Q: What does DFT-r2SCAN give for Zr4HfVN6 in #12?
A: The average distance from the V site to its 4 nearest neighbors is 1.990 Å.